Calculated properties

mercury(II) selenide (HgSe) (space group P3<sub>2</sub>21), mercury-site cadmium, 1 out of 12 by GGA-PBE -> substitutional energy -0.59 eV
AgAl (space group R-3m), silver-site copper, 1 out of 16 by GGA-PBEsol -> substitutional energy 0.05 eV
ordered InSe<sub>0.5</sub>S<sub>0.5</sub> (space group R3m), sulfur-site antimony (site 1 of 2), 1 out of 8 by r2SCAN+D3(BJ) -> substitutional energy 2.40 eV
HfTa<sub>4</sub>NbC<sub>6</sub> (space group P2/m), carbon-site boron (site 1 of 4), 1 out of 12 by vdW-DF (remark: doubtful: it includes the strain energy of another functional's geometry) -> substitutional energy 0.02 eV
Co<sub>3</sub>NiSi<sub>8</sub> (space group P-1), silicon-site aluminum (next to 2 Co and 2 Ni), 1 out of 24 by LDA (remark: doubtful: it includes the strain energy of another functional's geometry) -> substitutional energy -0.01 eV
Hf2TiN3 (space group C2/m), Cl substituting for N (site 2 of 2), 1 in 15 by MACE-MPA-0 (machine-learned potential) -> substitutional energy 4.38 eV
lanthanum polyphosphate (LaP<sub>3</sub>O<sub>9</sub>) (space group C222<sub>1</sub>), oxygen-site nitrogen (site 4 of 5), 1 out of 18 by PBEsol+D3 (remark: doubtful: it includes the strain energy of another functional's geometry) -> substitutional energy 4.93 eV
ScGa<sub>2</sub>AlO<sub>6</sub> (space group R3), gallium-site tin (site 2 of 2), 1 out of 8 by vdW-DF-cx (remark: doubtful: it includes the strain energy of another functional's geometry) -> substitutional energy 3.14 eV